First-principles data

Q: What does HSE06 give for ZrSi2N4 (P-3m1)?
A: The calculated band-gap energy is 1.95 eV.

Q: What does HSE06 give for Na2Sr3O8 (C2/c)?
A: The heat of formation is -1.65 eV atom⁻¹.